DFT results

| compound | space group | system | theory | remark | result |
|---|---|---|---|---|---|
| B and Gd co-doped wurtzite AlN (4.17% and 4.17% of cation sites, respectively) | - | stress-free, one quasi-random Al44B2Gd2N48 cell, single domain | r²SCAN+rVV10 | not checked against measurements | elastic constant C$_{11}$ 380 GPa; elastic constant C$_{12}$ 140 GPa; elastic constant C$_{13}$ 114 GPa; elastic constant C$_{33}$ 368 GPa; elastic constant C$_{44}$ 112 GPa |
| splitting of adsorbed Ta(NH$_{2}$) into adsorbed Ta(NH) and one hydrogen adatom on the nitrogen-terminated (10$\bar{1}$1) plane of epsilon-phase TaN | - | - | rev-vdW-DF2 | - | transition-state N–H bond length for the bond being broken 1.38 angstrom; absolute value of the transition-state imaginary frequency, frozen slab 1389 1/cm; Bader charge on the adsorbate in the transition state (net) 0.49 e; ΔE$_{ZPE}$‡ for the forward reaction -0.18 eV |
| fluorinated monoclinic HfO2(-111), with 18.3 F per nm² | - | reaction Hf(OCH3)* + F* + CH3OH(g) → Hf(OCH3)2* + HF(g) at a top Hf atom (originally bonded to already come out onto the surface, 6.3 Å from its site, and has 6 F), in a rebuilt form of the surface, 1.31 nm² cell | HSE06-D3(BJ)//r²SCAN+rVV10 | not checked against measurements; includes a rearrangement of the surface; the surface has many rebuilt forms, and lower ones may exist; the surface is metastable, as it has a lower form | reaction energy of ligand uptake 0.15 eV |
| Σ75 (7-51)[11-2] symmetric tilt grain boundary in bcc W | - | - | r²SCAN + Landauer transport | this method missed its lab check | RA product 1.21 fΩ m²; R̄ 49.9 %; Landauer G/A 0.4129 ×10¹⁵ S/m² |
| amorphous InGaZnO_x (In/Ga/Zn molar ratio 2/1/2) | - | Zn atom (with a share of the trapped electrons; neighbours O at 1.94, 2.00 and 2.04 Å; nearest metal Zn at 2.46 Å; 4.22 Å from the defect) at interstitial H (charge -1; as a hydroxyl; nearest metals Ga at 2.4 Å, Zn at 2.4 Å, Zn at 2.6 Å, Zn at 2.7 Å and Zn at 2.9 Å) | HSE06 ΔSCF on r²SCAN geometries | not checked against measurements; a learned potential made the glass; metals trap two of the electrons, and in HSE06 such forms are almost never as stable as charge +1; includes a lasting rearrangement of the glass; without the cell's charged background, about 0.2 eV higher per unit of positive charge | ΔBE(Zn 2p) relative to the Zn mean in the defect-free film 0.07 eV |
| second transition state in the aqueous cleavage of the Si-N bond of Si(NH2)F2-NHSiH3 (a cluster model of silicon nitride) by HF with H3O⁺ | - | 3 further explicit waters, etchant at 1 mol/L, its parts already together, associative path; at this point: 3 H transfers | B3LYP-D4/C-PCM | - | Si–N distance to the leaving group 1.720 angstrom; abs(ν$_{imag}$) 251 1/cm |
| gas-phase reaction Ru(dmpd)2 → Ru(CH3C(CH2)CHC(CH2)CH2) + CH3C(CH2)CH2C(CH2)CH3 | - | dmpd: 2,4-dimethylpentadienyl | ωB97M-V//PBE0-D3(BJ) | not checked against measurements | enthalpy change for the reaction at 298 K 404.0 kJ mol⁻¹ |
| amorphous InGaZnO_x (In/Ga/Zn molar ratio 1/1/2) | - | Zn atom (bonded to 4 O; 3.54 Å from the defect) at an O vacancy holding one H (charge -1; as H on metal; the missing O was bonded to 1 In, 1 Ga and 2 Zn; nearest metals Zn at 2.0 Å, Ga at 2.0 Å, In at 2.1 Å, Zn at 2.3 Å and Zn at 3.4 Å) | r²SCAN | not checked against measurements; a learned potential made the glass; it may ionize in a larger cell; metals trap two of the electrons, and in HSE06 such forms are almost never as stable as charge +1; without the cell's charged background, about 0.2 eV higher per unit of positive charge; with the core hole its sign may differ | initial-state Zn 1s core-level binding energy shift relative to the Zn average in the defect-free film 0.05 eV; change in the atom's initial-state Zn 1s binding energy on introducing the defect 0.35 eV |
| Ni5Al3 | Cmmm | with the a axis shorter than b | r²SCAN+SOC | not checked against measurements | ballistic conductance per unit area across the (001) plane 0.651 ×10¹⁵ S/m²; ballistic conductance per unit area across the (100) plane 0.663 ×10¹⁵ S/m²; ballistic conductance per unit area across the (010) plane 0.450 ×10¹⁵ S/m²; ballistic conductance per unit area across the (110) plane 0.580 ×10¹⁵ S/m²; ballistic conductance per unit area across the (101) plane 0.641 ×10¹⁵ S/m²; ballistic conductance per unit area across the (011) plane 0.622 ×10¹⁵ S/m² |
| aqueous-phase silicon–nitrogen bond hydrolysis assisted by NH$_{3}$ in silicon nitride modeled as the SiF$_{3}$-N(SiH$_{3}$)$_{2}$ cluster | - | 3 further explicit waters, etchant at 1 mol/L, associative path | LC-ωPBE-D3(BJ)/SMD//B3LYP-D4 | this method missed its lab check; ωB97M-V's Si-N barriers are far below those from measured etch rates | largest free energy barrier at 25 °C measured from the reactants or any preceding minimum 54.3 kJ mol⁻¹; log10 of the per-bond transition state theory rate in s⁻¹ at 25 °C in 1 M etchant 3.3 |
| alpha-GaN | - | sodium-on-gallium substitution, charge -2, no free-carrier scattering, averaged over directions | r²SCAN + T-matrix and Boltzmann transport | this method missed its lab check on dopants that give free carriers; the defect's scattering is probably a little low | defect density threshold for 10% suppression of κ$_{ph}$ at room temperature 1e+19 per cm³; defect density threshold for 50% suppression of κ$_{ph}$ at room temperature 1.3e+20 per cm³ |
| w-ZnS with a 180° domain wall on (21$\bar{3}$0) | - | an IDB* with a kink every 2½ cells, whose step moves those kinks, at -2% biaxial strain across the polar axis | r²SCAN+rVV10 | this method missed its lab check | wall-normal expansion 9 pm |